| compound | functional | remark | result |
|---|---|---|---|
| amorphous Fe85B10C5 | r2SCAN | a learned potential made the glass | density ρ 7.434 g/cm³; average atomic coordination 12.3; average bond length d_avg 2.515 Å; energy of formation ΔEf 0.102 eV/atom |
| amorphous Zr50Bi36Ti14 oxide | r2SCAN with HSE06's shift | a learned potential made the glass | computed Tauc optical gap 3.76 eV; optical constant n at 633 nm 2.317 |
| non-crystalline Ge33S26Te41 | r2SCAN+rVV10 | a learned potential made the glass | density ρ 4.547 g/cm³; E 22.4 GPa; average atomic coordination 2.66; average bond length d_avg 2.495 Å; energy of formation ΔEf -0.0691 eV/atom |
| non-crystalline In2O3-ZnO-GeO2-WO3 (27.2 mol% GeO2, 23.7 mol% WO3 and 18.3 mol% In2O3, balance ZnO) | r2SCAN | a learned potential made the glass | DC dielectric constant 14.4 |
| non-crystalline As15Ge24S32Te29 | r2SCAN with HSE06's shift | a learned potential made the glass; this method failed a lab check: Tauc gap, between like materials | computed Tauc optical gap 0.979 eV |
| non-crystalline Bi2O3-BaO (37.9 mol% Bi2O3, balance BaO) | r2SCAN with HSE06's shift | a learned potential made the glass | computed Tauc optical gap 3.04 eV; optical constant n at 633 nm 2.139 |
| non-crystalline Al2O3-doped SiO2 (22 mol% Al2O3) | r2SCAN+rVV10 | a learned potential made the glass | density ρ 2.393 g/cm³; E 79.6 GPa; mean coordination of the cations 4.05; average bond length d_avg 1.673 Å; energy of formation ΔEf -3.00 eV/atom |
| a-Fe0.75B0.25 | r2SCAN | a learned potential made the glass | density ρ 7.258 g/cm³; average atomic coordination 12.1; average bond length d_avg 2.441 Å; energy of formation ΔEf -0.00102 eV/atom |
| non-crystalline Si0.77K0.14Mg0.09O1.7 | r2SCAN | a learned potential made the glass | DC dielectric constant 5.07 |
| non-crystalline Ge14Sb19Te67 | r2SCAN with HSE06's shift | a learned potential made the glass; this method failed a lab check: Tauc gap, between like materials | computed Tauc optical gap 0.526 eV |
| non-crystalline Al2O3-SiO2 (33.3 mol% Al2O3, balance SiO2) | HSE06 | a learned potential made the glass | computed Eg including tail states 5.66 eV |
| non-crystalline S43Sb31Se26 | r2SCAN+rVV10 | a learned potential made the glass | density ρ 4.211 g/cm³; E 19.8 GPa; average bond length d_avg 2.495 Å; energy of formation ΔEf -0.116 eV/atom |
| amorphous Ge25Se38Te37 | r2SCAN | a learned potential made the glass | DC dielectric constant 14.2 |
| non-crystalline SiO2-Ta2O5-La2O3 (25.9 mol% Ta2O5 and 22.2 mol% La2O3, balance SiO2) | a learned potential | - | density ρ 5.503 g/cm³; number density (ρN) 68.07 atoms/nm³; average cation CN 5.611 |
| non-crystalline Hf0.78Lu0.22O1.89 | r2SCAN | a learned potential made the glass | DC dielectric constant 17.2 |
| non-crystalline Al2O3-SrO-SiO2 (37 mol% SiO2 and 25.4 mol% Al2O3, balance SrO) | HSE06 | a learned potential made the glass | computed Eg including tail states 5.09 eV |
| non-crystalline SiO2-B2O3-CaO (30.1 mol% CaO and 20.5 mol% B2O3, balance SiO2) | r2SCAN with HSE06's shift | a learned potential made the glass | computed Tauc optical gap 6.85 eV; optical constant n at 633 nm 1.567 |
| non-crystalline Ag10Ge17S73 | r2SCAN | a learned potential made the glass | DC dielectric constant 9.17 |
| non-crystalline GeO2-HfO2-PbO-SiO2 (25 mol% HfO2, 20 mol% PbO and 11 mol% SiO2, balance GeO2) | r2SCAN | a learned potential made the glass | DC dielectric constant 11.2 |
| amorphous Hf52Ta43Zr5 oxide | r2SCAN with HSE06's shift | a learned potential made the glass | computed Tauc optical gap 4.88 eV; optical constant n at 633 nm 2.125 |
| amorphous As46Ge24Te30 | r2SCAN with HSE06's shift | a learned potential made the glass | optical constant n at 1550 nm 4.209 |
| non-crystalline Hf0.83Lu0.12Al0.05OxNy (N/(N+O) = 0.5) | r2SCAN+rVV10 | a learned potential made the glass | density ρ 9.729 g/cm³; E 159 GPa; mean coordination of the cations 5.72; average bond length d_avg 2.136 Å; energy of formation ΔEf -2.68 eV/atom |
| non-crystalline Ti0.76Bi0.24O1.88 | r2SCAN with HSE06's shift | a learned potential made the glass | computed Tauc optical gap 3.65 eV; optical constant n at 633 nm 2.435 |
| amorphous As5Se85Te10 | r2SCAN | a learned potential made the glass | DC dielectric constant 10.6 |